Computed values

r2SCAN+rVV10 with HSE06 band edges gives Cu2GeS3(010)/InSb(110) a VBO (film − the substrate) of -0.477 eV and a CBO (film − the substrate) of 0.665 eV. r2SCAN+rVV10 with HSE06 band edges gives RuAs2(010)/Cu2O(111) a VBO (film − the substrate) of 0.0714 eV and a CBO (film − the substrate) of -0.883 eV. r2SCAN+rVV10 with HSE06 band edges gives Pnma MoO3(100) on I-4m2 KGa3(112) a VBO (film − the substrate) of -2.88 eV and a CBO (film − the substrate) of -0.199 eV. r2SCAN+rVV10 with HSE06 band edges predicts that Pca21 ZrO2(110) on Fm-3m Cs2SnCl6(110) has a VBO (film − the substrate) of 0.892 eV and a CBO (film − the substrate) of 2.47 eV. r2SCAN+rVV10 with HSE06 band edges gives MgCl2(0001)/RuAs2(010), fit 2 a VBO (film − the substrate) of -3.20 eV and a CBO (film − the substrate) of 2.81 eV. r2SCAN+rVV10 with HSE06 band edges predicts that Rb2CaH4(001)/ErNiSb(100) (remark: 4f levels left out) has a VBO (film − the substrate) of -3.50 eV and a CBO (film − the substrate) of 0.529 eV. r2SCAN+rVV10 with HSE06 band edges predicts that orthorhombic BaTiO3(100)/InSe(0001) (P6_3/mmc) has a VBO (film − the substrate) of -1.64 eV and a CBO (film − the substrate) of 0.755 eV. r2SCAN+rVV10 with HSE06 band edges gives NaYS2(10-14)/MoSe2(0001) a VBO (film − the substrate) of -0.456 eV and a CBO (film − the substrate) of 1.32 eV. r2SCAN+rVV10 with HSE06 band edges gives rhombohedral LaAlO3(10-14)/YScO3(100) a VBO (film − the substrate) of -0.0704 eV and a CBO (film − the substrate) of -1.13 eV. r2SCAN+rVV10 with HSE06 band edges predicts that Rb2S(111)/SnS2(0001) has a VBO (film − the substrate) of 1.51 eV and a CBO (film − the substrate) of 2.19 eV. r2SCAN+rVV10 with HSE06 band edges predicts that Pnma SrHfO3(101) on Pnma LaAsTe(001) has a VBO (film − the substrate) of -4.14 eV and a CBO (film − the substrate) of 1.15 eV. r2SCAN+rVV10 with HSE06 band edges predicts that F-43m ZnS(110) on R-3m CdCN2(11-20), fit 2 has a VBO (film − the substrate) of -0.108 eV and a CBO (film − the substrate) of -0.301 eV. r2SCAN+rVV10 with HSE06 band edges gives Ga2Te5(101)/Si(110), fit 2 a VBO (film − the substrate) of -0.322 eV and a CBO (film − the substrate) of 0.0571 eV. r2SCAN+rVV10 with HSE06 band edges predicts that CaMg2As2(10-11)/ZnTe(110) has a VBO (film − the substrate) of 0.441 eV and a CBO (film − the substrate) of 0.249 eV. r2SCAN+rVV10 with HSE06 band edges gives cubic ZnS(110)/BaZnOS(110), fit 2 a VBO (film − the substrate) of -0.281 eV and a CBO (film − the substrate) of -0.255 eV. r2SCAN+rVV10 with HSE06 band edges gives Ta2O5(100)/MoSe2(0001) a VBO (film − the substrate) of -2.95 eV and a CBO (film − the substrate) of 0.332 eV. r2SCAN+rVV10 with HSE06 band edges predicts that Ca3WO6(001)/RuSb2(010), fit 4 has a VBO (film − the substrate) of -3.47 eV and a CBO (film − the substrate) of 0.626 eV. r2SCAN+rVV10 with HSE06 band edges gives hexagonal CdSe(10-10)/LaVO4(001), fit 2 a VBO (film − the substrate) of 2.89 eV and a CBO (film − the substrate) of -0.771 eV. r2SCAN+rVV10 with HSE06 band edges gives AgBr(100)/Ba3Nb2O8(01-12) a VBO (film − the substrate) of 1.93 eV and a CBO (film − the substrate) of -2.31 eV. r2SCAN+rVV10 with HSE06 band edges gives WS2(0001)/Ar(111) a VBO (film − the substrate) of 5.52 eV and a CBO (film − the substrate) of -3.38 eV. r2SCAN+rVV10 with HSE06 band edges gives ThO2(110)/BaSnO3(110), fit 4 a VBO (film − the substrate) of -0.128 eV and a CBO (film − the substrate) of 3.32 eV. r2SCAN+rVV10 with HSE06 band edges predicts that AlF3(11-20)/TeO3(11-20), fit 2 has a VBO (film − the substrate) of -1.88 eV and a CBO (film − the substrate) of 5.72 eV. r2SCAN+rVV10 with HSE06 band edges gives ScNbO4(010)/Na2PtO2(011) a VBO (film − the substrate) of -2.49 eV and a CBO (film − the substrate) of -0.546 eV. r2SCAN+rVV10 with HSE06 band edges gives R-3m Sr2NBr(0001) on Fd-3m Ge(100), fit 2 a VBO (film − the substrate) of -1.50 eV and a CBO (film − the substrate) of 0.712 eV.